Computed values

Task: estimate the r2SCAN+U result for CaMnO2 in R-3m.
Answer: θCW -62 K